Calculated properties

We ran PBE on palladium homoepitaxy on the (100) surface with +2% lattice strain, a growth temperature of 450 K and a growth rate of 0.2 ML/s and found that its terrace barrier is 0.750 eV.
When a (0 1 1)-oriented LaThNi₂Cu₂ surface [No. 44] is calculated with RPBE, the adsorption energy of N by RPBE is -1.01 eV.
When a (101̄1)-oriented Ba₃MgS₃Cl₂ surface [No. 193] is calculated with r2SCAN+rVV10, the surface energy is 0.62 J/m2.
When PaC (protactinium carbide) [No. 63] is calculated with r2SCAN+rVV10, the net magnetic moment is 0.00 μB/atom.
We ran our DFT code (PBEsol) on Si: the Si(001) surface with 1 Br, 1 P and 1 Si added, structure 5d1860 and found that its energy from the start is -0.97 eV.
When Na3NbI2F6 [P-3] is calculated with r2SCAN+rVV10, the formation energy is -2.72 eV/atom.
We ran rev-vdW-DF2 on Pb6SiI14 [R-3] and found that its volume is 41.5 Å³/atom.
We ran PBE on LaCe [No. 129] and found that its density is 7.31 g/cm³, its energy above competing phases is 41 meV/atom, its cohesive energy is 4.26 eV/atom and its states at Fermi level is 2.04 per eV per atom.
When GaAs with 40% AlAs, doped with 10^19 cm⁻³ Zn, grown at 650 °C with anion share 0.3 is calculated with VASP (PBEsol with hybrid band edges) (remark: in holes, at the solubility limit), the log10 of the doping limit per cm³ is 18.33.
We ran r2SCAN+rVV10 on MgAgAs-type LuAuSn and found that its density is 11.48 g/cm³, its energy above competing phases is -151 meV/atom and its cohesive energy is 4.85 eV/atom.
When a (1 1 2)-oriented HfVGe surface [No. 139] is calculated with r2SCAN+rVV10, the surface energy is 2.33 J/m2.
We ran PBEsol on SrOs₂B₂ [No. 70] and found that its calculated band gap is 0.00 eV.
We ran HSE06 on RbYO2 [R-3m] and found that its calculated band gap is 5.16 eV.
We ran r2SCAN on NdRhIn₂ [No. 63] and found that its density is 8.77 g/cm³, its energy above competing phases is -26 meV/atom and its states at Fermi level is 0.55 per eV per atom.
When KSr₅TaO₈ [No. 71] is calculated with PBEsol, the net magnetic moment is 0.00 μB/atom.
We ran the study of a defect (r2SCAN+rVV10, against HSE06's band edges) on hydrogen in an interstitial position (Hᵢ) in double perovskite Cs₂CuSbCl₆ and found that its defect's formation energy in mid-gap, under the growth that favours it is 1.66 eV and its formation energy of interstitial H⁺ at the valence-band top is 1.35 eV.